Calculated properties

amorphous SiO2 with 4.1 OH per nm², diethylzinc adsorbed on a full inhibitor layer of (dimethylamino)trimethylsilane (bound by SiMe3(NMe2) + H* → SiC3H9* + C2H7N; 2.8 per nm²), 1.45 nm² cell by r2SCAN+rVV10 (remark: one patch of a glass that a learned potential made; the slab has a lower form) -> d(Zn_mol···H_inh), shortest 2.63 Å, z(Zn, precursor) − z(top heavy atom, undisturbed layer) 0.4 Å, net Bader charge of the adsorbed molecule 0.00 e